DFT results

| crystal | space group | system | functional | remark | mean atomic volume [Å³/atom] |
|---|---|---|---|---|---|
| Pb2YNbO6 | C2/m | - | r2SCAN | - | 14.4 |
| Ag₂BeSSnTe₃ | P1, #1 | - | PBEsol | - | 26.9 |
| Au₃CoNi₄ | Cmmm, #65 | - | r2SCAN | - | 13.3 |
| Al₂MoTi₃ | P3̄m1, #164 | - | PBEsol | - | 15.6 |
| C6H16Al2Cl4N2 | P-1 | - | rev-vdW-DF2 | - | 11.3 |
| GeO₄Sn | Cmmm, #65 | biaxially strained by -2.4% in the (100) plane | CHGNet 0.3.0+D3(BJ) (machine-learned potential) | - | 10.6 |
| F₂O₆P₂Pb | P3̄, #147 | - | rev-vdW-DF2 | - | 14.1 |
| Na2SeS | P63mc | -0.8% biaxial strain in the (10-10) plane | HSE06 | - | 23.6 |
| Al₄AsIn₂PSb₄ | Cm, #8 | - | vdW-DF2 | - | 31.5 |
| ScIrCoGe | F-43m | at 15 GPa | PET-OMat-S (machine-learned potential) | - | 13.6 |
| AgHfPt₆ | Cmmm, #65 | P4/mmm ordering | r2SCAN | - | 15.9 |
| PtSe₁₀Sn₂Zr₂ | P3m1, #156 | - | rev-vdW-DF2 | - | 24.7 |
| Sc4CuAuAg6 | I4mm | - | HSE06 | - | 18.4 |
| SnCd3Se4 | I4/mmm | -1% biaxial strain in the (001) plane | SOGGA11 | - | 23.3 |
| Pb₂V | P6₂22, #180 | - | HSE06 | not the ground state | 25.7 |
| Ni₃PtSi₂ | P6̄m2, #187 | at 4.5 GPa | r2SCAN | - | 11.7 |
| H₃Nb₂Se₆Ta | Cm, #8 | ordered, space group Cm, 33% unlike pairs | HSE06+D3 | - | 16.7 |
| La₃N₆Ni₂ | I4/mmm, #139 | - | r2SCAN | - | 13.3 |
| PtGeNiSi3 | Pm | - | r2SCAN | - | 15.1 |
| As₂BaZr | P6₃/mmc, #194 | biaxially strained by +1% in the (101̄0) plane | PET-MAD-S 1.6 (machine-learned potential) | - | 27.2 |
| CaCd₂Cs₂S₄ | C2/m, #12 | - | PET-OMAD-S (machine-learned potential) | - | 27.9 |
| Mg₂TiO₄ (magnesium orthotitanate) | I4/mmm, #139 | - | r2SCAN | - | 11.1 |
| GeH₆Sr | Fm3̄m, #225 | - | r2SCAN | - | 16.3 |
| MoRh₈Ta | Cmmm, #65 | biaxially strained by -1% in the (001) plane | HSE06 | - | 14.0 |